First-principles data

| formula | symmetry | method | result |
|---|---|---|---|
| InTiF4 | Cmc21 | r2SCAN+U | density 4.16 g/cc; energy relative to competing phases 35 meV atom⁻¹ |
| Fe3PdAl4 | No. 139 | r2SCAN meta-GGA | density 6.12 g/cc; cohesive energy E_c 4.44 eV/atom; density of states at the Fermi level 0.365 per eV per atom |
| TiSbCO5 | No. 12 | r2SCAN+U+rVV10 | density 4.05 g/cc; energy relative to competing phases 74 meV atom⁻¹ |
| BeB2O4 | No. 9 | r2SCAN meta-GGA | density 3.17 g/cc; energy relative to competing phases 28 meV atom⁻¹; cohesive energy E_c 6.61 eV/atom |
| La2NiO3(O2) | No. 9 | r2SCAN+U | density 6.71 g/cc; energy relative to competing phases 110 meV atom⁻¹ |
| La7Ti4OsO21 | No. 165 | r2SCAN+U | density 6.78 g/cc; energy relative to competing phases 20 meV atom⁻¹ |
| Li3NbO3 | No. 62 | r2SCAN meta-GGA | density 4.08 g/cc; energy relative to competing phases 93 meV atom⁻¹; cohesive energy E_c 5.06 eV/atom |
| Sr2Ge2Si | No. 65 | r2SCAN meta-GGA | density 4.16 g/cc; cohesive energy E_c 3.77 eV/atom; density of states at the Fermi level 0.281 per eV per atom |